Calculated properties

fluorite CdF2 (Fm-3m), (111) surface, 6.3 Å film; GGA-PBE; mean distance to the nearest neighbour 2.374 Å; distance between the film's outermost nuclei 4.769 Å; shortest distance between two atoms 2.372 Å